DFT results

Compound & Theory & Remark & Result \\
\hline
fully strained (unrelaxed in-plane) epitaxial Pt layer on Os(0001) & rev-vdW-DF2 & the same calculation in r2SCAN+rVV10 missed its lab check on wetting & energy per atom to add monolayer 1 from the unstrained bulk metal (negative if it wets) -0.65 eV; energy per atom to add monolayer 2 from the unstrained bulk metal 0.00 eV; energy per atom to add monolayer 3 from the unstrained bulk metal 0.08 eV; change in surface energy from the first monolayer, against the bulk metal -1.60 J/m²; energy per atom to bury the first monolayer under the substrate's top layer 1.13 eV \\
pseudomorphic W on bare TiC(100) & RPBE & the same calculation in r2SCAN+rVV10 missed its lab check on wetting & energy per atom to add monolayer 1 from the unstrained bulk metal (negative if it wets) 1.57 eV; energy per atom to add monolayer 2 from the unstrained bulk metal 0.13 eV; energy per atom to add monolayer 3 from the unstrained bulk metal 0.34 eV; change in surface energy from the first monolayer, against the bulk metal 2.69 J/m²; binding energy per atom of the first monolayer against free atoms (positive if bound) 6.09 eV \\
fully strained (unrelaxed in-plane) epitaxial Ir layer on Ti(0001) & DFT (PBEsol) & the same calculation in r2SCAN+rVV10 missed its lab check on wetting; the slab's magnetism may be an artefact & energy per atom to add monolayer 1 from the unstrained bulk metal (negative if it wets) -0.83 eV; energy per atom to add monolayer 2 from the unstrained bulk metal 1.00 eV; energy per atom to add monolayer 3 from the unstrained bulk metal 0.29 eV; change in surface energy from the first monolayer, against the bulk metal -1.83 J/m²; binding energy per atom of the first monolayer against free atoms (positive if bound) 9.21 eV; energy per atom to bury the first monolayer under the substrate's top layer -0.01 eV \\
pseudomorphic Ti on bare TiN(100) & RPBE & the same calculation in r2SCAN+rVV10 missed its lab check on wetting & energy per atom to add monolayer 1 from the unstrained bulk metal (negative if it wets) 0.29 eV; energy per atom to add monolayer 2 from the unstrained bulk metal -0.22 eV; energy per atom to add monolayer 3 from the unstrained bulk metal 0.11 eV; change in surface energy from the first monolayer, against the bulk metal 0.53 J/m²; binding energy per atom of the first monolayer against free atoms (positive if bound) 4.52 eV \\
fully strained (unrelaxed in-plane) epitaxial Ni layer on Pt(100) & rev-vdW-DF2 & the same calculation in r2SCAN+rVV10 missed its lab check on wetting & energy per atom to add monolayer 1 from the unstrained bulk metal (negative if it wets) 0.05 eV; energy per atom to add monolayer 2 from the unstrained bulk metal 0.13 eV; energy per atom to add monolayer 3 from the unstrained bulk metal 0.11 eV; change in surface energy from the first monolayer, against the bulk metal 0.11 J/m²; energy per atom to bury the first monolayer under the substrate's top layer -0.32 eV \\
fully strained (unrelaxed in-plane) epitaxial Ta layer on Al(100) & DFT (PBEsol) & the same calculation in r2SCAN+rVV10 missed its lab check on wetting & energy per atom to add monolayer 1 from the unstrained bulk metal (negative if it wets) 0.80 eV; energy per atom to add monolayer 2 from the unstrained bulk metal 0.05 eV; energy per atom to add monolayer 3 from the unstrained bulk metal 0.14 eV; change in surface energy from the first monolayer, against the bulk metal 1.59 J/m²; binding energy per atom of the first monolayer against free atoms (positive if bound) 8.13 eV; energy per atom to bury the first monolayer under the substrate's top layer -1.00 eV \\
coherently strained Pt film on bare TiC(100) & RPBE & the same calculation in r2SCAN+rVV10 missed its lab check on wetting & energy per atom to add monolayer 1 from the unstrained bulk metal (negative if it wets) 0.22 eV; energy per atom to add monolayer 2 from the unstrained bulk metal -0.06 eV; energy per atom to add monolayer 3 from the unstrained bulk metal 0.17 eV; change in surface energy from the first monolayer, against the bulk metal 0.38 J/m²; binding energy per atom of the first monolayer against free atoms (positive if bound) 4.61 eV \\
pseudomorphic Au on bare TiN(111), ending in Ti & r2SCAN+rVV10 & this method missed its lab check on wetting; the slab's magnetism may be an artefact & energy per atom to add monolayer 1 from the unstrained bulk metal (negative if it wets) -0.94 eV; energy per atom to add monolayer 2 from the unstrained bulk metal -0.10 eV; energy per atom to add monolayer 3 from the unstrained bulk metal 0.10 eV; change in surface energy from the first monolayer, against the bulk metal -1.95 J/m²; binding energy per atom of the first monolayer against free atoms (positive if bound) 4.76 eV \\
fully strained (unrelaxed in-plane) epitaxial Pt layer on Zn(0001) & r2SCAN+rVV10 & this method missed its lab check on wetting & energy per atom to add monolayer 1 from the unstrained bulk metal (negative if it wets) 0.07 eV; energy per atom to add monolayer 2 from the unstrained bulk metal 0.32 eV; energy per atom to add monolayer 3 from the unstrained bulk metal 0.10 eV; change in surface energy from the first monolayer, against the bulk metal 0.19 J/m²; binding energy per atom of the first monolayer against free atoms (positive if bound) 6.04 eV; energy per atom to bury the first monolayer under the substrate's top layer -0.41 eV \\
fully strained (unrelaxed in-plane) epitaxial Pt layer on Zr(0001) & rev-vdW-DF2 & the same calculation in r2SCAN+rVV10 missed its lab check on wetting & energy per atom to add monolayer 1 from the unstrained bulk metal (negative if it wets) -1.14 eV; energy per atom to add monolayer 2 from the unstrained bulk metal 0.96 eV; energy per atom to add monolayer 3 from the unstrained bulk metal 0.43 eV; change in surface energy from the first monolayer, against the bulk metal -2.05 J/m²; energy per atom to bury the first monolayer under the substrate's top layer 0.03 eV \\
pseudomorphic Fe film on fcc Co(100) & rev-vdW-DF2 & the same calculation in r2SCAN+rVV10 missed its lab check on wetting & energy per atom to add monolayer 1 from the unstrained bulk metal (negative if it wets) 0.05 eV; energy per atom to add monolayer 2 from the unstrained bulk metal 0.07 eV; change in surface energy from the first monolayer, against the bulk metal 0.13 J/m²; binding energy per atom of the first monolayer against free atoms (positive if bound) 4.98 eV; energy per atom to bury the first monolayer under the substrate's top layer 0.02 eV \\
pseudomorphic Al on W(100) & rev-vdW-DF2 & the same calculation in r2SCAN+rVV10 missed its lab check on wetting & energy per atom to add monolayer 1 from the unstrained bulk metal (negative if it wets) -1.80 eV; energy per atom to add monolayer 2 from the unstrained bulk metal 0.07 eV; energy per atom to add monolayer 3 from the unstrained bulk metal -0.23 eV; change in surface energy from the first monolayer, against the bulk metal -2.87 J/m²; binding energy per atom of the first monolayer against free atoms (positive if bound) 5.15 eV; energy per atom to bury the first monolayer under the substrate's top layer 2.32 eV \\
pseudomorphic Au on Ta(100) & RPBE & the same calculation in r2SCAN+rVV10 missed its lab check on wetting & energy per atom to add monolayer 1 from the unstrained bulk metal (negative if it wets) -1.16 eV; energy per atom to add monolayer 2 from the unstrained bulk metal -0.24 eV; energy per atom to add monolayer 3 from the unstrained bulk metal 0.07 eV; change in surface energy from the first monolayer, against the bulk metal -1.67 J/m²; binding energy per atom of the first monolayer against free atoms (positive if bound) 3.62 eV; energy per atom to bury the first monolayer under the substrate's top layer 1.98 eV \\
pseudomorphic Rh on TiN(111), with a full layer of O in the places of the next N & r2SCAN+rVV10 & this method missed its lab check on wetting; an idealized termination & energy per atom to add monolayer 1 from the unstrained bulk metal (negative if it wets) 2.18 eV; energy per atom to add monolayer 2 from the unstrained bulk metal -0.04 eV; energy per atom to add monolayer 3 from the unstrained bulk metal 0.32 eV; change in surface energy from the first monolayer, against the bulk metal 4.52 J/m²; binding energy per atom of the first monolayer against free atoms (positive if bound) 3.61 eV \\
fully strained (unrelaxed in-plane) epitaxial W layer on Pd(111) & rev-vdW-DF2 & the same calculation in r2SCAN+rVV10 missed its lab check on wetting & energy per atom to add monolayer 1 from the unstrained bulk metal (negative if it wets) 0.69 eV; energy per atom to add monolayer 2 from the unstrained bulk metal 0.27 eV; energy per atom to add monolayer 3 from the unstrained bulk metal 0.39 eV; change in surface energy from the first monolayer, against the bulk metal 1.65 J/m²; binding energy per atom of the first monolayer against free atoms (positive if bound) 8.05 eV; energy per atom to bury the first monolayer under the substrate's top layer -0.92 eV \\
pseudomorphic Ru film on fcc Co(100) & RPBE & the same calculation in r2SCAN+rVV10 missed its lab check on wetting & energy per atom to add monolayer 1 from the unstrained bulk metal (negative if it wets) 0.49 eV; energy per atom to add monolayer 2 from the unstrained bulk metal 0.52 eV; energy per atom to add monolayer 3 from the unstrained bulk metal 0.39 eV; change in surface energy from the first monolayer, against the bulk metal 1.25 J/m²; binding energy per atom of the first monolayer against free atoms (positive if bound) 5.48 eV; energy per atom to bury the first monolayer under the substrate's top layer 0.13 eV \\
fully strained (unrelaxed in-plane) epitaxial Pt layer on V(110) & DFT (PBEsol) & the same calculation in r2SCAN+rVV10 missed its lab check on wetting & energy per atom to add monolayer 1 from the unstrained bulk metal (negative if it wets) -1.01 eV; energy per atom to add monolayer 2 from the unstrained bulk metal 0.28 eV; energy per atom to add monolayer 3 from the unstrained bulk metal 0.35 eV; change in surface energy from the first monolayer, against the bulk metal -2.62 J/m²; energy per atom to bury the first monolayer under the substrate's top layer 0.70 eV \\
pseudomorphic V on fcc Co(111) & DFT (PBEsol) & the same calculation in r2SCAN+rVV10 missed its lab check on wetting & energy per atom to add monolayer 1 from the unstrained bulk metal (negative if it wets) 0.37 eV; energy per atom to add monolayer 2 from the unstrained bulk metal 0.18 eV; energy per atom to add monolayer 3 from the unstrained bulk metal 0.29 eV; change in surface energy from the first monolayer, against the bulk metal 1.12 J/m² \\
fully strained (unrelaxed in-plane) epitaxial Pt layer on Ag(110) & RPBE & the same calculation in r2SCAN+rVV10 missed its lab check on wetting & energy per atom to add monolayer 1 from the unstrained bulk metal (negative if it wets) 0.68 eV; change in surface energy from the first monolayer, against the bulk metal 0.87 J/m²; binding energy per atom of the first monolayer against free atoms (positive if bound) 4.15 eV; energy per atom to bury the first monolayer under the substrate's top layer -0.50 eV \\
fully strained (unrelaxed in-plane) epitaxial Al layer on Rh(111) & DFT (PBEsol) & the same calculation in r2SCAN+rVV10 missed its lab check on wetting & energy per atom to add monolayer 1 from the unstrained bulk metal (negative if it wets) -1.02 eV; energy per atom to add monolayer 2 from the unstrained bulk metal -0.13 eV; energy per atom to add monolayer 3 from the unstrained bulk metal 0.14 eV; change in surface energy from the first monolayer, against the bulk metal -2.65 J/m²; binding energy per atom of the first monolayer against free atoms (positive if bound) 4.83 eV; energy per atom to bury the first monolayer under the substrate's top layer -0.67 eV \\
fully strained (unrelaxed in-plane) epitaxial Nb layer on Ir(111) & DFT (PBEsol) & the same calculation in r2SCAN+rVV10 missed its lab check on wetting & energy per atom to add monolayer 1 from the unstrained bulk metal (negative if it wets) -0.17 eV; energy per atom to add monolayer 2 from the unstrained bulk metal 0.20 eV; energy per atom to add monolayer 3 from the unstrained bulk metal 0.37 eV; change in surface energy from the first monolayer, against the bulk metal -0.42 J/m²; energy per atom to bury the first monolayer under the substrate's top layer -0.81 eV \\
fully strained (unrelaxed in-plane) epitaxial Zr layer on W(100) & DFT (PBEsol) & the same calculation in r2SCAN+rVV10 missed its lab check on wetting & energy per atom to add monolayer 1 from the unstrained bulk metal (negative if it wets) -1.66 eV; energy per atom to add monolayer 2 from the unstrained bulk metal 0.17 eV; energy per atom to add monolayer 3 from the unstrained bulk metal 0.00 eV; change in surface energy from the first monolayer, against the bulk metal -2.68 J/m²; binding energy per atom of the first monolayer against free atoms (positive if bound) 8.45 eV; energy per atom to bury the first monolayer under the substrate's top layer 2.30 eV \\
fully strained (unrelaxed in-plane) epitaxial Re layer on Au(111) & RPBE & the same calculation in r2SCAN+rVV10 missed its lab check on wetting & energy per atom to add monolayer 1 from the unstrained bulk metal (negative if it wets) 2.22 eV; energy per atom to add monolayer 2 from the unstrained bulk metal -0.75 eV; energy per atom to add monolayer 3 from the unstrained bulk metal 0.55 eV; change in surface energy from the first monolayer, against the bulk metal 4.65 J/m²; binding energy per atom of the first monolayer against free atoms (positive if bound) 4.83 eV; energy per atom to bury the first monolayer under the substrate's top layer -0.73 eV \\
epitaxial W film lattice-matched in plane to bare Ti-terminated TiN(111) & RPBE & the same calculation in r2SCAN+rVV10 missed its lab check on wetting; the slab's magnetism may be an artefact & energy per atom to add monolayer 1 from the unstrained bulk metal (negative if it wets) 0.71 eV; energy per atom to add monolayer 2 from the unstrained bulk metal 0.12 eV; energy per atom to add monolayer 3 from the unstrained bulk metal 0.40 eV; change in surface energy from the first monolayer, against the bulk metal 1.48 J/m²; binding energy per atom of the first monolayer against free atoms (positive if bound) 6.94 eV \\
fully strained (unrelaxed in-plane) epitaxial Ti layer on Pt(100) & rev-vdW-DF2 & the same calculation in r2SCAN+rVV10 missed its lab check on wetting & energy per atom to add monolayer 1 from the unstrained bulk metal (negative if it wets) -0.95 eV; energy per atom to add monolayer 2 from the unstrained bulk metal -0.28 eV; energy per atom to add monolayer 3 from the unstrained bulk metal 0.04 eV; change in surface energy from the first monolayer, against the bulk metal -1.95 J/m²; binding energy per atom of the first monolayer against free atoms (positive if bound) 6.34 eV; energy per atom to bury the first monolayer under the substrate's top layer -1.83 eV \\
fully strained (unrelaxed in-plane) epitaxial V layer on W(110) & r2SCAN+rVV10 & this method missed its lab check on wetting & energy per atom to add monolayer 1 from the unstrained bulk metal (negative if it wets) -0.38 eV; energy per atom to add monolayer 2 from the unstrained bulk metal -0.18 eV; energy per atom to add monolayer 3 from the unstrained bulk metal -0.04 eV; change in surface energy from the first monolayer, against the bulk metal -0.85 J/m²; binding energy per atom of the first monolayer against free atoms (positive if bound) 5.29 eV; energy per atom to bury the first monolayer under the substrate's top layer 0.06 eV \\
fully strained (unrelaxed in-plane) epitaxial Os layer on Ta(110) & RPBE & the same calculation in r2SCAN+rVV10 missed its lab check on wetting & energy per atom to add monolayer 1 from the unstrained bulk metal (negative if it wets) 0.10 eV; energy per atom to add monolayer 2 from the unstrained bulk metal 0.92 eV; energy per atom to add monolayer 3 from the unstrained bulk metal 0.53 eV; change in surface energy from the first monolayer, against the bulk metal 0.19 J/m²; binding energy per atom of the first monolayer against free atoms (positive if bound) 7.50 eV; energy per atom to bury the first monolayer under the substrate's top layer -0.15 eV \\
coherently strained Ag film on bare ZrN(100) & RPBE & the same calculation in r2SCAN+rVV10 missed its lab check on wetting & energy per atom to add monolayer 1 from the unstrained bulk metal (negative if it wets) 0.45 eV; energy per atom to add monolayer 2 from the unstrained bulk metal 0.01 eV; energy per atom to add monolayer 3 from the unstrained bulk metal -0.06 eV; change in surface energy from the first monolayer, against the bulk metal 0.69 J/m²; binding energy per atom of the first monolayer against free atoms (positive if bound) 1.56 eV \\
fully strained (unrelaxed in-plane) epitaxial Al layer on V(100) & rev-vdW-DF2 & the same calculation in r2SCAN+rVV10 missed its lab check on wetting & energy per atom to add monolayer 1 from the unstrained bulk metal (negative if it wets) -1.11 eV; energy per atom to add monolayer 2 from the unstrained bulk metal 0.11 eV; energy per atom to add monolayer 3 from the unstrained bulk metal 0.02 eV; change in surface energy from the first monolayer, against the bulk metal -2.01 J/m²; binding energy per atom of the first monolayer against free atoms (positive if bound) 4.46 eV; energy per atom to bury the first monolayer under the substrate's top layer 1.20 eV \\
fully strained (unrelaxed in-plane) epitaxial Co layer on Al(111) & rev-vdW-DF2 & the same calculation in r2SCAN+rVV10 missed its lab check on wetting & energy per atom to add monolayer 1 from the unstrained bulk metal (negative if it wets) 0.66 eV; energy per atom to add monolayer 2 from the unstrained bulk metal 0.30 eV; energy per atom to add monolayer 3 from the unstrained bulk metal 0.39 eV; change in surface energy from the first monolayer, against the bulk metal 1.48 J/m²; binding energy per atom of the first monolayer against free atoms (positive if bound) 4.51 eV; energy per atom to bury the first monolayer under the substrate's top layer -1.12 eV \\
fully strained (unrelaxed in-plane) epitaxial Mo layer on Pd(100) & r2SCAN+rVV10 & this method missed its lab check on wetting; the slab's magnetism may be an artefact & energy per atom to add monolayer 1 from the unstrained bulk metal (negative if it wets) 0.84 eV; energy per atom to add monolayer 2 from the unstrained bulk metal -0.04 eV; energy per atom to add monolayer 3 from the unstrained bulk metal 0.51 eV; change in surface energy from the first monolayer, against the bulk metal 1.77 J/m²; binding energy per atom of the first monolayer against free atoms (positive if bound) 5.15 eV; energy per atom to bury the first monolayer under the substrate's top layer -1.22 eV \\
epitaxial W film lattice-matched in plane to single-layer MoS2 & r2SCAN+rVV10 & this method missed its lab check on wetting & energy per atom to add monolayer 1 from the unstrained bulk metal (negative if it wets) 3.37 eV; energy per atom to add monolayer 2 from the unstrained bulk metal -0.06 eV; energy per atom to add monolayer 3 from the unstrained bulk metal 0.95 eV; change in surface energy from the first monolayer, against the bulk metal 6.20 J/m²; binding energy per atom of the first monolayer against free atoms (positive if bound) 4.98 eV \\